Simulation summary

We ran r2SCAN+U on Sr2LaFe2O7 [I4/mmm] and found that its interband imaginary permittivity ε″ at 3 eV is 2.1 and its interband imaginary permittivity ε″ at 5 eV is 1.4. We ran r2SCAN shifted to the HSE06 gap on KNa₂AlH₆ [R3, No. 146] and found that its refractive index at 589 nm (E ⊥ c) is 1.73 and its index of refraction for c-polarized light (589 nm) is 1.72. We ran r2SCAN+rVV10 on C₁₀H₁₀ClCrNO₃ [P1̄, No. 2] and found that its electron effective mass is 49.00 m0. We ran r2SCAN + SOC on Sr₃SbP [P2₁/c, No. 14] and found that its spin splitting ΔE_VB is 0.00 meV, its valence-band spin-splitting coefficient α is 0.00 eV Å, its spin splitting Δ_CB is 0.00 meV and its conduction-band spin-splitting coefficient α is 0.00 eV Å.